Simulation summary

Crystal & Space group & System & Theory & Remark & Surface energy [J/m2] \\
\hline
chalcopyrite CuAlS2 & I-42d & (110) surface, 5.7 Å film & PBE & - & 0.46 \\
Ba2PdO3 & Immm & (100) surface, 5.8 Å film & r2SCAN & - & 1.37 \\
Ag2F (disilver monofluoride) & No. 164 & (10-10) slab, 10.0 Å film & LDA & - & 0.92 \\
AlCuNi (11-20) surface & No. 156 & 5.3 Å film & EAM (force field) & - & 1.54 \\
ordered Sc0.5In0.5N (001) surface & No. 141 & 6.8 Å film & PET-OMAD-S (machine-learned potential) & - & 1.11 \\
hcp Rh & P63/mmc & (0001) surface, 19.5 Å film & rSCAN & doubtful: it includes the strain energy of another functional's geometry & 2.12 \\
rutile vanadium(IV) oxide (100) surface & - & 9.1 Å film & r2SCAN & doubtful: it includes the strain energy of another functional's geometry & 0.70 \\
InAgSSe (11-20) surface & No. 160 & 5.8 Å film & LDA & doubtful: it includes the strain energy of another functional's geometry & 0.83 \\
trigonal Te & P3121 & (0001) surface, 14.0 Å film & BLYP & doubtful: it includes the strain energy of another functional's geometry & 0.43 \\
MgScAlO4 & R3m & (11-20) surface, 8.2 Å film & PBE+D2 & doubtful: it includes the strain energy of another functional's geometry & 1.51 \\
ordered In0.8Al0.2P0.6Sb0.4 (010) surface & No. 160 & 8.6 Å film & PBEsol & - & 0.54 \\
AlTa (11-20) surface & No. 166 & 8.8 Å film & r2SCAN & doubtful: it includes the strain energy of another functional's geometry & 2.03 \\
AgKTe (100) surface & No. 129 & 11.8 Å film & PBEsol & - & 0.30 \\
InN (indium mononitride) & No. 216 & (110) slab, 7.0 Å film & PBE & doubtful: it includes the strain energy of another functional's geometry & 1.33 \\
D019 Ir3W (0001) surface & - & 4.4 Å film & r2SCAN & - & 2.67 \\
D019 Ti3Sn & P63/mmc & (0001) surface, 7.0 Å film & PET-MAD-S 1.6 (machine-learned potential) & - & 1.74 \\
PbF2 & Fm-3m & (111) surface, 13.6 Å film & MACE-MPA-0 (machine-learned potential) & - & 0.20 \\
WC-type molybdenum monophosphide (11-20) surface & - & 11.3 Å film & PBEsol & doubtful: it includes the strain energy of another functional's geometry & 2.68 \\
GaInNSb (11-20) surface & No. 156 & 7.7 Å film & PBEsol & - & 0.22 \\
FeW3 & Fm-3m & (110) surface, 8.7 Å film & EAM (force field) & - & 2.48 \\
Ga2NP & P3m1 & (11-20) surface, 3.5 Å film & r2SCAN & doubtful: it includes the strain energy of another functional's geometry & 0.38 \\
FeCo (10-10) surface & No. 166 & 3.6 Å film & MEAM (force field) & - & 2.27 \\
TaZrC2 (10-10) surface & No. 166 & 3.7 Å film & PBE & doubtful: it includes the strain energy of another functional's geometry & 2.89 \\
Sn2CGe & R3m & (11-20) surface, 7.8 Å film & PBE & doubtful: it includes the strain energy of another functional's geometry & 0.52 \\
Sc2InN3 (11-20) surface & No. 156 & 3.4 Å film & PET-MAD-S 1.6 (machine-learned potential) & - & 1.47 \\
ordered GaP0.5Sb0.5 (11-20) surface & No. 156 & 4.1 Å film & MACE-MPA-0 (machine-learned potential) & - & 0.37 \\
CuAl3 & P4/mmm & (110) surface, 7.9 Å film & EAM (force field) & - & 1.13 \\
TaTiGe2Si2 (100) surface & No. 5 & 8.5 Å film & PBEsol & - & 1.91 \\
HfTiO4 & C2/m & (100) surface, 15.1 Å film & LDA & doubtful: it includes the strain energy of another functional's geometry & 1.32 \\
wurtzite GaN & P63mc & (10-10) surface, 5.5 Å film & LDA & doubtful: it includes the strain energy of another functional's geometry & 1.85 \\
LaB12 (lanthanum dodecaboride) & No. 225 & (001) slab, 7.6 Å film & r2SCAN & doubtful: it includes the strain energy of another functional's geometry & 3.45 \\
NiPtSi2 (100) surface & No. 31 & 7.0 Å film & PET-OMAD-S (machine-learned potential) & - & 1.85 \\